Computed values

r²SCAN gives hexagonal C2Hf4SeTe (P-6m2) a number of electrons in occupied 5p states per Te atom of 4.3, an occupied Te 5p band center relative to the Fermi level of -4.55 eV, a number of electrons in occupied 4p states per Se atom of 4.5 and an occupied Se 4p band center relative to the Fermi level of -5.09 eV.
r²SCAN predicts that orthorhombic Ga3Hf2 (Fdd2) has an average imaginary part of the interband relative permittivity (800–2500 nm) of 30.
r²SCAN gives rhombohedral Ni2Pd2Zn3 (R-3m) a Drude plasma frequency of 5.16 eV, an RMS Fermi velocity of 5.17 ×10⁵ m/s, a λ × ρ_0 of 10.1 ×10⁻¹⁶ Ω m², a lowest plasma frequency ω_p of 4.93 eV, a ħω_p (max) of 5.27 eV and a figure of merit ρλ along the optimal transport axis of 9.85 ×10⁻¹⁶ Ω m².
r²SCAN predicts that monoclinic Ca2CuP2 (C2/m) has a volume of 20.2 Å³/atom.